DFT results

r2SCAN gives an O atom (bonded to 3 In and 1 Ga; 2.78 Å from the defect) at an O vacancy holding one H (charge -1; as H on metal; the missing O was bonded to 2 In and 2 Zn; nearest metals Ga at 1.6 Å, In at 1.6 Å, Zn at 2.1 Å, Ga at 3.2 Å and Zn at 3.4 Å) in a-InGaZnO (In:Ga:Zn = 3:1:1) (remark: such values missed their lab check; a learned potential made the glass; it may ionize in a larger cell; metals trap two of the electrons, and in HSE06 such forms are almost never as stable as charge +1; the sign means little, as η is near 1) a nuclear quadrupole coupling constant C_Q of ¹⁷O of 1.19 MHz and an asymmetry η_Q of the quadrupole coupling tensor of 0.98. rev-vdW-DF2 predicts that substitutional Cu at the Ni site 5.0 Å below the Ni/Si-terminated NiSi(010) surface (indices refer to a cell with b < a < c) (remark: this method missed its lab check on pure metals) has a substitution energy ΔE_sub (Cu source: solid Cu, Ni sink: bulk ferromagnetic Ni) of 1.28 eV. rev-vdW-DF2//r2SCAN+rVV10 predicts that the reaction phenol → C6H5O* + H* (by C-H scission, with the H going to the surface's N) on TiN(100) (clean surface) (1.16 nm² periodic slab model) (remark: not checked against measurements) has a reaction energy from the separated reactants to the adsorbed products of 0.22 eV. RPBE + transition-state theory with r2SCAN vibrations gives a vacancy on the titanium sublattice in Al2Ti (Cmmm) (cell chosen so that a < b) (remark: the same calculation in r2SCAN missed its lab check on diffusion in compounds; uses lower magnetic states in which it wasn't relaxed) a log10(D_defect,a / cm² s⁻¹) at 300 °C of -20.5. LDA gives AbA/CaC/AbA/BaB-stacked 4-layer MoSe2 (stacking notation starts at the bottom, capitals mark anions) (remark: not checked against measurements) an electrostatic potential offset of layer 2 relative to layer 1 (averaged over each layer's atoms, layers labelled from the bottom) of 78.1 mV, an electrostatic potential offset of layer 3 relative to layer 2 (averaged over each layer's atoms, layers labelled from the bottom) of -64.4 mV and an electrostatic potential offset of layer 4 relative to layer 3 (averaged over each layer's atoms, layers labelled from the bottom) of -16.0 mV. LC-ωPBE-D3(BJ)/SMD//B3LYP-D4 with no outer waters predicts that the aqueous conversion of [Hg(C3H4N2)(H2O)5]²⁺ (distorted octahedral, singlet, ligand bound by 1 ring N, protonated at ring N) to [Hg(C3H4N2)(H2O)4]²⁺ (square pyramidal, singlet, ligand bound by 1 ring N, protonated at ring N) (balanced by liquid water; ligand, in any protonation state: pyrazole) (remark: not checked against measurements) has a ΔG° at 25 °C of -10.7 kJ/mol. RPBE on r2SCAN+rVV10 geometries gives a (001) slab of Hf0.5Zr0.5O2 in the monoclinic P21/c phase between shorted W(110) capacitor plates (8 cation planes thick, ordered alloy, clamped to the polar phase's lattice, twofold axis a along the polar phase's long axis, bcc W strained to fit the film, abrupt single-domain model) (remark: the same calculation in HSE06 missed its lab check) an interfacial E_C − E_F (top and bottom average) of 0.93 eV and an average p-type Schottky barrier height of the two interfaces of 2.99 eV. r2SCAN predicts that an O atom (neighbours Zn at 2.09 Å (which has 4 O), In at 2.16 Å (5 O), In at 2.17 Å (6 O), In at 2.22 Å (5 O); 2.58 Å from the defect) at an O vacancy holding one H (charge +1; as H on metal; the missing O was bonded to 3 In and 1 Zn; nearest metals In at 2.1 Å, In at 2.3 Å, Zn at 2.4 Å, In at 2.7 Å and Zn at 3.1 Å) in a-InGaZnO (In:Ga:Zn = 4:2:3) (remark: such values missed their lab check; a learned potential made the glass) has a nuclear quadrupole coupling constant C_Q of ¹⁷O of -2.42 MHz and an asymmetry η_Q of the quadrupole coupling tensor of 0.71. RPBE at r2SCAN's lattice gives the silicon–indium complex (Si_Hf–In_Hf) in monoclinic hafnium oxide (C1 geometry, q = -1) a ⟨d(Si–O)⟩ over 2 O neighbors of the defect Si of 1.658 Å. ωB97M-V//ωB97X-D3(BJ) predicts that the gas-phase dissociative ionization e⁻ + SiH(OH)3 → SiH(OH)2 + OH⁺ + 2 e⁻ (remark: not checked against measurements) has a thermodynamic threshold energy at 0 K of 18.79 eV. rev-vdW-DF2 predicts that the reaction CpH* → (Cp)* + H* on Ru/Si-terminated CsCl-type RuSi(110) (remark: not checked against measurements) has a reaction energy with each species adsorbed separately of 0.29 eV. r2SCAN-D4/SMD//B3LYP-D4 gives aqueous-phase scission of the silicon–oxygen bond in SiF3-OSi(OH)3 (a molecular model for SiO2) by the NH2O⁻ ion (3 additional explicit water molecules, 1 M etchant, associative mechanism) (remark: this method missed its lab check) a reactant-complex free energy at 25 °C, referenced to the free reactants of -42.6 kJ/mol, a Gibbs free energy difference ΔG at 25 °C of transition state 1 (Si-O formation accompanied by H transfer) with respect to the sum of the isolated reactants of -34.5 kJ/mol, a ΔG of the first intermediate (adduct) vs. separated reactants at 25 °C of -80.9 kJ/mol, a Gibbs free energy of the second intermediate (adduct) relative to the separated reactants at 25 °C of -62.6 kJ/mol, a Gibbs free energy of the third intermediate (adduct) relative to the separated reactants at 25 °C of -91.3 kJ/mol and a free energy of the fourth transition state (Si–O bond breaking with hydrogen transfer) with respect to the isolated reactants at 25 °C of -42.9 kJ/mol. r2SCAN+rVV10 gives CF3COOH on the hydroxylated (-111) facet of monoclinic-phase ZrO2 bearing 4.5 bridging OH nm⁻² (coverage 0.75 per nm², reacted: split into C2O2F3 (on Zr) and H (on O), 1 O-H bond opened) (remark: not checked against measurements; other products may be lower) an E_ads for reactive adsorption from the gas phase (negative if exothermic) of -2.15 eV. r2SCAN+rVV10 predicts that initially clean rutile TiO2(110) with 7.8 adsorbed HCl molecules per nm² (in-plane supercell area: 1.15 nm2) (remark: a rebuilt layer, which a real surface needn't reach; sensitive to the slab's thickness) has a mean net atomic charge (Bader) of added Cl with 1 Ti neighbours of -0.56 e and a mean Cl-Ti bond length for added chlorine bonded to 1 Ti of 2.302 Å. ωB97X-D3(BJ) gives gaseous Si(NEtMe)(OMe)2⁻ (singlet, anion of: (ethylmethylamido)dimethoxosilicon) a Hirshfeld charge on Si of 0.02 e, a Hirshfeld charge on the NEtMe ligand of -0.36 e and a Hirshfeld charge on each methoxy ligand of -0.33 e. a collision-limit estimate on PBE0-D3(BJ) predicts that the gas-phase reaction MoF3Cl2 → MoF3Cl + Cl (remark: not checked against measurements) has a log10 of the upper-bound first-order rate constant (s⁻¹) in the high-pressure limit at 200 °C of -9.5, a log10 of the upper-bound first-order rate constant (s⁻¹) in the high-pressure limit at 300 °C of -4.9 and a log10 of the upper-bound first-order rate constant (s⁻¹) in the high-pressure limit at 400 °C of -1.7. r2SCAN on r2SCAN+rVV10 geometries gives one CO2 molecule in compacted SiO2 glass (remark: not checked against measurements; the glass is a bond-switching model; in some cells a lower path may be missing) a median permeation barrier over 5 cells (highest point on the lowest-barrier path through the glass, relative to the free gas) of 2.43 eV and a median percolation barrier for diffusion through 5 glass cells, each measured from its deepest site of 2.15 eV. r2SCAN+rVV10 on rev-vdW-DF2 geometries gives an ordered monolayer of the thiol C6H6S (R-SH → RS* + ½ H2, R = phenyl) on clean Cu(111) (1-molecule cell, 3.64 molecules/nm²) (remark: this kind of calculation missed its lab check; without the metal adatoms that real thiolates bind; such changes were mostly too negative) a ΔWF upon coating of -1.05 eV. LAK on r2SCAN geometries gives an In atom (bonded to 4 O; to 5 O without the defect; 2.70 Å from the defect) at an O vacancy holding one H (charge +1; as H on metal; the missing O was bonded to 1 In, 1 Ga and 2 Zn; nearest metals Ga at 1.9 Å, Zn at 2.4 Å, Zn at 2.5 Å, In at 2.8 Å and Ga at 3.3 Å) in a-InGaZnO4 (cooling rate 270 K/ps) (remark: such values missed their lab check, which had only other elements; a learned potential made the glass) an indium-115 quadrupolar coupling C_Q of -470 MHz. ωB97M-V/C-PCM//B3LYP-D4 with no outer waters and a literature proton hydration energy predicts that the aqueous equilibrium [AlF3(H2O)3] ⇌ [AlF3(OH)]⁻ + 2 H2O + H⁺ (remark: the same calculation in ωB97M-V/SMD missed its lab check) has a pKa value at 25 °C of -1.5. r2SCAN-D4//ωB97X-D3(BJ) predicts that the gas-phase dissociation C6H6 → Ph + H (parent molecule: benzene) (remark: not checked against measurements) has a BDE at 0 K of 4.56 eV. r2SCAN gives Zn dissolved interstitially in low-k organosilicate glass (SiCOH) with two CH3 groups for every three Si (0 charge state, average over supercells) (remark: the glass is a bond-switching model) a Zn Bader charge, transition-state configuration of migration of 0.25 e, a net spin moment at the migration saddle point of 0 μ_B, a first-neighbor distance of Zn at the saddle point for migration of 2.34 Å and a strain energy of the amorphous host at the migration saddle point of 1.33 eV. DD-r2SCAN predicts that a zinc-vacancy complex (V_Si–Zn_Si) in diamond cubic silicon (Fd-3m) (spin-polarized, total moment 1 μB at charge state -1 and 2 μB at charge state -2, not the lowest-energy structure but a metastable one at charge state -2) (remark: it has rearranged away from the named sites; the spin is unsure; one vibration describes it poorly; such values missed their lab check) has a Huang–Rhys factor in charge state -1, starting from the geometry of charge state -2 of 6.3, a ħΩ (charge -1, -1/-2 configuration coordinate) of 7 meV, a Huang–Rhys factor in charge state -2, starting from the geometry of charge state -1 of 19, a ħΩ (charge -2, -1/-2 configuration coordinate) of 8 meV and an emission FWHM at 0 K for hole capture in charge state -2 of 0.01 eV. transition-state theory on r2SCAN+rVV10 (no better than guessing on published processes) predicts that the initial uptake of tricarbonyl(trimethylenemethane)ruthenium after the inhibitor benzotriazole (100 Pa; a layer with a one-molecule gap in each cell wherever it stays) on bare TiN(100) vs. a-SiO2, σ(OH) = 4.1 nm⁻² (under 10 Pa of precursor) (remark: this method missed its lab check on sticking probabilities; first steps on ideal surfaces, not a film's selectivity; one patch of a glass that a learned potential made; the limits are for a further step that takes 1 s or no time; the reference surface relaxed to a lower form; the slab has a lower form; this approach missed its lab check on selectivity; uptake on SiO2 may be too low; uptake on TiN(100) is rough) has a lower limit of log10 of the uptake rate on TiN(100) over that on SiO2 at 250 °C of -18.3, a lower limit of log10 of the uptake rate on TiN(100) over that on SiO2 at 350 °C of -17.5, a log10(r_TiN(100)/r_SiO2) upper bound (250 °C) of -16.4 and a log10(r_TiN(100)/r_SiO2) upper bound (350 °C) of -12.8.